First-principles data

According to PBEsol, Pt<sub>Ag</sub> in AgIrSc<sub>2</sub> (space group P4/mmm) (on 1 of 8 sublattice sites) has a DOS within ~0.4 eV of E<sub>F</sub> of 0.595 states/eV per atom. According to PBEsol, V<sub>Co</sub>[0] in Ni<sub>3</sub>Co<sub>3</sub>Fe (space group P6<sub>3</sub>/m) (pure-element reservoirs, 28-atom supercell) has a ΔE<sub>f</sub> of 2.14 eV.